First-principles data

BeCu₂GeS₄ in I4̄2m, No. 121, H interstitial defect by r²SCAN, against HSE06's band edges → defect donor level below the conduction band edge 0.60 eV, acceptor ionization energy ΔEA from the valence band edge 0.93 eV, deepest defect level measured from the nearest band edge 0.60 eV, H⁺ interstitial formation energy at the top of the valence band (chemical potential from H₂ gas) 1.18 eV